Formula, Case, Functional, Remark, Result
bare W(110) slab, "reaction [C4H10O3P]H* + Hf(OtBu)4 → [C4H10O3P]Hf(OtBu)3* + tBuOH (Hf(OtBu)4 = tetrakis(tert-butoxo)hafnium) at a full inhibitor layer of butylphosphonic acid (bound by BuPO3H2 → PC4H10O3* + ½ H2; 5.4 per nm²), less one molecule per cell,, 1.48 nm² supercell, gas pressure 10 Pa", transition-state theory on rev-vdW-DF2//r2SCAN+rVV10, "not checked against measurements; a higher saddle may lie on the way; a product has no bond to the surface, and might desorb; an inhibitor lifts off the surface, over an unknown barrier; an unconfirmed saddle; the reference layer relaxed to a lower form; with estimated vibrations", "lg(r_net / s⁻¹) per site, competing pathways excluded, T = 150 °C -11.1; lg(r_net / s⁻¹) per site, competing pathways excluded, T = 250 °C -10.4; lg(r_net / s⁻¹) per site, competing pathways excluded, T = 350 °C -9.9"
a-HfO2 slab with 6.7 surface OH per nm², "reaction [CH3S]* + HfCp(NMe2)3 → NMe2* + [CH3S]Hf(C5H5)(NMe2)2 (HfCp(NMe2)3 = (cyclopentadienyl)tris(dimethylamido)hafnium) at a full inhibitor layer of methanethiol (bound by MeSH + OH* → CH3S* + H2O; 3.3 per nm²), less one molecule per cell,, 1.19 nm² supercell, gas pressure 10 Pa", transition-state theory on r2SCAN+rVV10, not checked against measurements; one patch of a glass that a learned potential made; with estimated vibrations, "lg(r_net / s⁻¹) per site, competing pathways excluded, T = 150 °C -5.7; lg(r_net / s⁻¹) per site, competing pathways excluded, T = 250 °C -5.6; lg(r_net / s⁻¹) per site, competing pathways excluded, T = 350 °C -5.4"
a-Al2O3 slab with 7.2 surface OH per nm², "reaction MoCl5 → MoCl4* + Cl* at a full inhibitor layer of methanesulfonic acid (bound by MeSO3H + OH* → CH3SO3* + H2O; 3.6 per nm²), less one molecule per cell,, 1.11 nm² supercell, gas pressure 10 Pa", transition-state theory on optB88-vdW//r2SCAN+rVV10, "not checked against measurements; an unconfirmed saddle; one patch of a glass that a learned potential made; the product can fall back, so it assumes a further step that takes 1 s; the slab has a lower form; with estimated vibrations", "lg(r_net / s⁻¹) per site, competing pathways excluded, T = 250 °C -0.2; lg(r_net / s⁻¹) per site, competing pathways excluded, T = 400 °C -3.3; lg(r_net / s⁻¹) per site, competing pathways excluded, T = 550 °C -5.2"
a-SiO2 slab with 4.1 surface OH per nm², "reaction O-H* + SnCl4 → O-SnCl3* + HCl, 1.45 nm² supercell, gas pressure 10 Pa", transition-state theory on rev-vdW-DF2//r2SCAN+rVV10, this method missed its lab check on sticking probabilities; a lower path may exist; one patch of a glass that a learned potential made; the slab has a lower form, "lg(r_net / s⁻¹) per site, competing pathways excluded, T = 150 °C -1.6; lg(r_net / s⁻¹) per site, competing pathways excluded, T = 250 °C -1.4; lg(r_net / s⁻¹) per site, competing pathways excluded, T = 350 °C -1.2; lg(r_net / s⁻¹) per site, competing pathways excluded, T = 450 °C -1.1"
non-crystalline Si3N4 with 4.3 surface NH2 and 4.3 surface NH per square nanometer, "reaction N-H* + MoCl5 → N-MoCl4* + HCl at a full inhibitor layer of acetylacetone (enol) (bound by Hacac + NH2* → C5H7O2* + NH3; 3.4 per nm²), less one molecule per cell,, 1.16 nm² supercell, gas pressure 10 Pa", transition-state theory on r2SCAN+rVV10, "not checked against measurements; from a constrained structure, not a true saddle; its edge-sharing tetrahedra may be unusually reactive; one patch of a glass that a learned potential made; the slab has a lower form; the true top may be higher; with estimated vibrations", "lg(r_net / s⁻¹) per site, competing pathways excluded, T = 250 °C -3.8; lg(r_net / s⁻¹) per site, competing pathways excluded, T = 400 °C -3.4; lg(r_net / s⁻¹) per site, competing pathways excluded, T = 550 °C -3.1"
bare Cu(111) slab, "reaction Ta(NMe2)5 → Ta(NMe2)4* + NMe2* (Ta(NMe2)5 = pentakis(dimethylamido)tantalum), 0.88 nm² supercell, gas pressure 10 Pa", transition-state theory on r2SCAN+rVV10, "this method missed its lab check on sticking probabilities; crowded by its periodic images; the product can fall back, so it assumes a further step that takes 1 s; with estimated vibrations", "lg(r_net / s⁻¹) per site, competing pathways excluded, T = 150 °C -6.1; lg(r_net / s⁻¹) per site, competing pathways excluded, T = 250 °C -6.7; lg(r_net / s⁻¹) per site, competing pathways excluded, T = 350 °C -8.0; lg(r_net / s⁻¹) per site, competing pathways excluded, T = 450 °C -8.9"
bare Co(0001), "reaction Ru(EtCp)2 → Ru(EtCp)* + EtCp* (Ru(EtCp)2 = bis(ethylcyclopentadienyl)ruthenium), 0.84 nm² cell, gas at 10 Pa", transition-state theory on r2SCAN+rVV10, "this method missed its lab check on sticking probabilities; a higher saddle may lie on the way; a lower, reacted state exists; crowded by its periodic images; the product can fall back, so it assumes a further step that takes 1 s", "lg(r_net / s⁻¹) per site, competing pathways excluded, T = 150 °C 4.1; lg(r_net / s⁻¹) per site, competing pathways excluded, T = 250 °C 4.1; lg(r_net / s⁻¹) per site, competing pathways excluded, T = 350 °C 3.6; lg(r_net / s⁻¹) per site, competing pathways excluded, T = 450 °C 1.6"
amorphous Ta2O5 with 4.7 OH per nm², "reaction [C5H7O2]* + Ru(EtCp)2 → EtCp* + [C5H7O2]Ru(EtCp)* (Ru(EtCp)2 = bis(ethylcyclopentadienyl)ruthenium) at a full inhibitor layer of acetylacetone (enol) (bound by Hacac + OH* → C5H7O2* + H2O; 3.1 per nm²), 1.27 nm² cell, gas at 10 Pa", transition-state theory on r2SCAN+rVV10, "not checked against measurements; a higher saddle may lie on the way; crowded by its periodic images; from a constrained structure, not a true saddle; one patch of a glass that a learned potential made; the constraint may raise the top; the product can fall back, so it assumes a further step that takes 1 s; the slab has a lower form; with estimated vibrations", "lg(r_net / s⁻¹) per site, competing pathways excluded, T = 150 °C -45.0; lg(r_net / s⁻¹) per site, competing pathways excluded, T = 250 °C -39.3; lg(r_net / s⁻¹) per site, competing pathways excluded, T = 350 °C -35.5"
bare Ru(0001), "reaction Si(nBu)(OH)3 → C4H11O3Si* + H* (by O-H scission; Si(nBu)(OH)3 = butyltrihydroxysilane), 1.01 nm² cell, gas at 10 Pa", transition-state theory on r2SCAN+rVV10, this method missed its lab check on sticking probabilities; assumes that the H is carried off; with estimated vibrations, "lg(r_net / s⁻¹) per site, competing pathways excluded, T = 150 °C 4.3; lg(r_net / s⁻¹) per site, competing pathways excluded, T = 250 °C 4.3; lg(r_net / s⁻¹) per site, competing pathways excluded, T = 350 °C 4.3; lg(r_net / s⁻¹) per site, competing pathways excluded, T = 450 °C 4.2"
clean TiN(100) surface, "reaction MoOCl4 → MoOCl3* + Cl* at a full inhibitor layer of pyridine (bound by pyridine → C5H4N* + ½ H2; 4.5 per nm²), less one molecule per cell,, 1.78 nm² supercell, gas pressure 10 Pa", transition-state theory on rev-vdW-DF2//r2SCAN+rVV10, "not checked against measurements; no saddle was found; the product can fall back, so it assumes a further step that takes 1 s; the products lie above the transition state; with estimated vibrations", "lg(r_net / s⁻¹) per site, competing pathways excluded, T = 250 °C -3.2; lg(r_net / s⁻¹) per site, competing pathways excluded, T = 400 °C -2.5; lg(r_net / s⁻¹) per site, competing pathways excluded, T = 550 °C -2.5"
H-terminated Si(110) (one H per top-layer Si atom), "reaction PCl3 → PCl2* + Cl* (opening one of the surface's Si-Si bonds), 1.25 nm² supercell, gas pressure 10 Pa", transition-state theory on r2SCAN+rVV10, "this method missed its lab check on sticking probabilities; the product can fall back, so it assumes a further step that takes 1 s; with estimated vibrations", "lg(r_net / s⁻¹) per site, competing pathways excluded, T = 150 °C -24.4; lg(r_net / s⁻¹) per site, competing pathways excluded, T = 250 °C -19.7; lg(r_net / s⁻¹) per site, competing pathways excluded, T = 350 °C -16.5; lg(r_net / s⁻¹) per site, competing pathways excluded, T = 450 °C -14.6"
bare Mo(110) slab, "reaction HfCl4 → HfCl3* + Cl* at a full inhibitor layer of butanal (bound by butanal → C4H7O* + ½ H2; 5.9 per nm²), 1.54 nm² supercell, gas pressure 10 Pa", transition-state theory on optB88-vdW//r2SCAN+rVV10, "not checked against measurements; a product has no bond to the surface, and might desorb; from a constrained structure, not a true saddle; includes a rearrangement of the surface; the product can fall back, so it assumes a further step that takes 1 s; the top may be a constrained point on the way into the layer; with estimated vibrations", "lg(r_net / s⁻¹) per site, competing pathways excluded, T = 150 °C -5.8; lg(r_net / s⁻¹) per site, competing pathways excluded, T = 250 °C -4.8; lg(r_net / s⁻¹) per site, competing pathways excluded, T = 350 °C -5.6"
a-TiO2 slab with 4.1 surface OH per nm², "reaction O-H* + Ru(cymene)(chd) → O-Ru(cymene)(chd·H)* (Ru(cymene)(chd) = (1,3-cyclohexadiene)(p-cymene)ruthenium), 1.46 nm² supercell, gas pressure 10 Pa", transition-state theory on optB88-vdW//r2SCAN+rVV10, "r2SCAN+rVV10 missed its lab check on sticking probabilities; a lower path may exist; one patch of a glass that a learned potential made; the product can fall back, so it assumes a further step that takes 1 s", "lg(r_net / s⁻¹) per site, competing pathways excluded, T = 150 °C 3.8; lg(r_net / s⁻¹) per site, competing pathways excluded, T = 250 °C 2.2; lg(r_net / s⁻¹) per site, competing pathways excluded, T = 350 °C -0.7; lg(r_net / s⁻¹) per site, competing pathways excluded, T = 450 °C -2.8"